Sr6AuAl7O16 (I-42d, No. 122) by r²SCAN → bulk modulus 102 GPa